Calculated properties

Sc4VRu5 (space group P4/mmm)
functional: hybrid DFT (HSE06)
density of states within about 0.4 eV of the Fermi energy: 0.395 states/eV per atom

Au3Ag2In3 (space group C2/m), Mg substitutional on In (Mg(In)) (next to 4 Ag and 6 Au), 1 in 9
functional: hybrid DFT (HSE06)
density of states within about 0.4 eV of the Fermi energy: 0.251 states/eV per atom

Mg9LaRh3 (space group P-1)
functional: r2SCAN+SOC
density of states within about 0.4 eV of the Fermi energy: 0.618 states/eV per atom

Y2Au (space group Pnma), Cd substitutional on Au (Cd(Au)), 1 in 8
functional: r2SCAN-L
density of states within about 0.4 eV of the Fermi energy: 0.835 states/eV per atom

ZrCu4Al (space group F-43m), Sn substitutional on Al (Sn(Al)), 1 in 4
functional: HSE12s
density of states within about 0.4 eV of the Fermi energy: 0.521 states/eV per atom

indium monobismuthide (space group P4/nmm)
functional: DFT (r2SCAN)
remark: doubtful: it relaxed to a cell whose proportions differ from the given one's by over 8%
density of states within about 0.4 eV of the Fermi energy: 0.295 states/eV per atom

NbTi2Si2C5 (space group P3m1), Ge substitutional on Si (Ge(Si)) (site 1 of 2), 1 in 8
functional: TASK
density of states within about 0.4 eV of the Fermi energy: 0.295 states/eV per atom

HfZrAg (space group P4/nmm)
functional: hybrid DFT (HSE06)
density of states within about 0.4 eV of the Fermi energy: 0.746 states/eV per atom

TaW2MoSe8 (space group P-6m2)
functional: optB88-vdW
density of states within about 0.4 eV of the Fermi energy: 0.217 states/eV per atom

Pu2Ir3Rh3B4 (space group P6/mmm)
functional: rVV10
density of states within about 0.4 eV of the Fermi energy: 0.951 states/eV per atom
near-EF spin polarization: 68.48 %
highest spin moment of any atom: 4.928 μ_B

V6IrAu (space group Pm-3), neutral Au vacancy (Vac(Au)), 32-atom cell
functional: DFT (r2SCAN)
density of states within about 0.4 eV of the Fermi energy: 1.071 states/eV per atom

L12 AuCu3 (space group Pm-3m)
functional: MS1
density of states within about 0.4 eV of the Fermi energy: 0.292 states/eV per atom

4Hb-TaSe2 (space group P63/mmc)
functional: DFT (PBEsol)
density of states within about 0.4 eV of the Fermi energy: 0.548 states/eV per atom

L12 Pt3Sn (space group Pm-3m)
functional: DFT (PBEsol)
density of states within about 0.4 eV of the Fermi energy: 0.337 states/eV per atom

omega-phase titanium, substitutional Ga atom (Ga(Ti)) (11-fold site), 1 in 36
functional: DFT (r2SCAN)
density of states within about 0.4 eV of the Fermi energy: 1.035 states/eV per atom

Ti7C3N4 (space group R-3m), B substitutional on N (B(N)) (site 2 of 2), 25% B
functional: hybrid DFT (HSE06)
density of states within about 0.4 eV of the Fermi energy: 0.264 states/eV per atom

TaRh2Ni (space group P4/mmm), neutral Ni vacancy (V(Ni)), 32-atom cell
functional: hybrid DFT (HSE06)
density of states within about 0.4 eV of the Fermi energy: 0.538 states/eV per atom

TaV3Te8 (space group P-6m2), neutral Te vacancy (Vac(Te)) (site 2 of 4), 36-atom cell
functional: HSE06+D3(BJ)
density of states within about 0.4 eV of the Fermi energy: 0.299 states/eV per atom
near-EF spin polarization: 13.57 %
total spin magnetic moment of the cell: 10.15 μ_B
highest spin moment of any atom: 1.756 μ_B

HfRh2Zn (space group P4/mmm), neutral Zn vacancy (V(Zn)), 32-atom cell
functional: rev-vdW-DF2
density of states within about 0.4 eV of the Fermi energy: 0.209 states/eV per atom

Mg2FeCu7In2 (space group Pm), far pair
functional: DFT (PBEsol)
density of states within about 0.4 eV of the Fermi energy: 0.571 states/eV per atom
near-EF spin polarization: -25.63 %
total spin magnetic moment of the cell: 4.791 μ_B
highest spin moment of any atom: 2.427 μ_B
pair association energy (negative favors association): 0.147 eV

RhNiCu2Al4 (space group Amm2)
functional: DFT (LDA)
density of states within about 0.4 eV of the Fermi energy: 0.314 states/eV per atom

SrIrIn2 (space group Cmcm), K substituting for Sr, 1 in 8
functional: DFT (PBEsol)
density of states within about 0.4 eV of the Fermi energy: 0.495 states/eV per atom

MgY2Pt3Ge4 (space group P-4m2), neutral Pt antisite on the Ge site (Pt(Ge)) (site 2 of 3), 30-atom cell
functional: DFT (r2SCAN)
density of states within about 0.4 eV of the Fermi energy: 0.403 states/eV per atom

MgRhSb (space group F-43m), In substitutional on Mg (In(Mg)), 1 in 8
functional: DFT (r2SCAN)
density of states within about 0.4 eV of the Fermi energy: 0.554 states/eV per atom